r2SCAN+rVV10 predicts that ClF3 on the 0.5 ML threefold-O (2×1) precovered Mo(110) surface (coverage 0.89 per nm², reacted: split into Cl (on Mo) and 3 × F (on Mo), 3 Cl-F bonds opened) has a shortest Cl(adsorbate)-Mo(surface) bond length of 2.47 Å and a shortest F(adsorbate)-Mo(surface) bond length of 2.07 Å.